Simulation summary

Within LAK ΔSCF on r2SCAN geometries, an O atom (neighbours Ga at 1.80 Å (which has 4 O), Zn at 1.94 Å (4 O), In at 2.12 Å (5 O)) in InGaZnO$_{4}$ quenched into the amorphous state at 270 K ps⁻¹ (quenched, defect-free, sample ID 2) (remark: not checked against measurements; a learned potential made the glass) is found to have an E$_{B}$(O 1s) − ⟨E$_{B}$(O 1s, defect-free film)⟩ of 0.15 eV. An O atom (in C2F3O2; bonded to C, and to 3 Mg of the surface) of the adsorbed product of the step OH* + CF3COOH → O2CCF3* + H2O on hydroxylated MgO(111) surface with 13.1 bridging OH groups per nm² (at a coverage of 1.09/nm²) was studied in r2SCAN ΔSCF on r2SCAN+rVV10 geometries (remark: not checked against measurements; the product may have lower forms), where its E$_{B}$(O 1s) − E$_{B}$(O 1s, O bonded to C in CF$_{3}$COOH gas) equals -3.75 eV, its initial-state contribution to the O 1s core-level shift relative to O bonded to C in gas-phase CF$_{3}$COOH equals -2.24 eV and its final-state effect on the O 1s core-electron binding energy shift from O bonded to C in gaseous CF$_{3}$COOH equals -1.51 eV. An O atom (in C2H6AlO3; bonded to H, O and Al; donating an H bond to O) of the adsorbed product of the step O-AlMe2* + O3 → O-AlMe(CH2-OOOH)* (earlier: AlMe3 monomer binds at O-H and loses Me as CH4) on α-Al$_{2}$O$_{3}$ (0001) (hydroxylated, bridging OH: 15.3 nm⁻²) (at a coverage of 0.73/nm²) was studied in HSE06 ΔSCF on r2SCAN+rVV10 geometries (remark: not checked against measurements; the product may have lower forms), where its O 1s binding energy shift relative to O bonded to O in gas-phase O$_{3}$ equals -3.97 eV. The H interstitial next to O replacing F (H$_{i}$–O$_{F}$) in calcium fluoride (Fm$\bar{3}$m) (charge 0, atom: O with 1 H at 0.97 Å, 4 Ca at 2.40 Å and 6 F at 2.69 to 2.82 Å, part of the defect) was studied in r2SCAN ΔSCF (remark: such values missed their lab check), where its O 1s core-level shift with respect to O_F in the -1 charge state equals 4.00 eV, its initial-state O 1s binding-energy shift with respect to the O_F defect with charge -1 equals 2.97 eV and its final-state contribution to the O 1s core-level shift relative to O on the F site in charge state -1 equals 1.03 eV.